Calculations on an O atom (bonded to 1 Ga and 2 Zn; to 2 Ga and 1 Zn without the defect; 3.58 Å from the defect) at an O vacancy holding one H (charge -1; as H on metal; the missing O was bonded to 2 Ga and 1 Zn; nearest metals Ga at 1.7 Å, Ga at 1.8 Å, Zn at 3.1 Å, Zn at 3.3 Å and In at 3.4 Å) in amorphous InGaZnO4 with a low mass density of 5.24 g cm⁻³ with DFT-r2SCAN (remark: not checked against measurements; a learned potential made the glass; metals trap two of the electrons, and in HSE06 such forms are almost never as stable as charge +1; without the cell's charged background, about 0.2 eV higher per unit of positive charge; with the core hole its sign may differ) yield an initial-state chemical shift of the O 1s binding energy from its mean in the defect-free film of -0.25 eV and a ΔEB(O 1s, initial state) with respect to the same site in the defect-free cell of -0.23 eV.
Calculations on an O atom (bonded to 1 In and 3 Zn; 3.88 Å from the defect) at interstitial H (charge +1; as a hydroxyl; nearest metals Zn at 2.4 Å, Zn at 2.4 Å, Zn at 2.6 Å, Zn at 2.7 Å and Zn at 2.7 Å) in amorphous indium zinc oxide with an atomic In:Zn ratio of 1:5 with DFT-r2SCAN (remark: not checked against measurements; a learned potential made the glass; without the cell's charged background, about 0.2 eV higher per unit of positive charge; with the core hole its sign may differ) yield an initial-state chemical shift of the O 1s binding energy from its mean in the defect-free film of 0.40 eV and a ΔEB(O 1s, initial state) with respect to the same site in the defect-free cell of 0.11 eV.
With DFT-r2SCAN, we obtain for an O atom (bonded to 2 Ga and 1 Zn; 3.46 Å from the defect) at an O vacancy (charge +2; the missing O was bonded to 2 Ga and 1 Zn; nearest metals Zn at 1.9 Å, Ga at 2.2 Å, Zn at 2.5 Å, Zn at 2.6 Å and Ga at 2.9 Å) in amorphous InGaZnO_x (In/Ga/Zn molar ratio 1/1/2) (remark: not checked against measurements; a learned potential made the glass; includes a lasting rearrangement of the glass; without the cell's charged background, about 0.2 eV higher per unit of positive charge; with the core hole its sign may differ) an initial-state chemical shift of the O 1s binding energy from its mean in the defect-free film of -0.22 eV and a ΔEB(O 1s, initial state) with respect to the same site in the defect-free cell of -0.49 eV.
Calculations on an O atom (bonded to 2 In and 2 Zn; to 2 In and 1 Zn without the defect; 3.66 Å from the defect) at interstitial H (charge +1; as a hydroxyl; nearest metals Zn at 2.4 Å, In at 2.7 Å, In at 2.7 Å, In at 2.7 Å and Ga at 3.4 Å) in amorphous InGaZnO_x (In/Ga/Zn molar ratio 3/1/2) with DFT-r2SCAN (remark: not checked against measurements; a learned potential made the glass; without the cell's charged background, about 0.2 eV higher per unit of positive charge; with the core hole its sign may differ) yield an initial-state chemical shift of the O 1s binding energy from its mean in the defect-free film of 0.24 eV and a ΔEB(O 1s, initial state) with respect to the same site in the defect-free cell of 0.20 eV.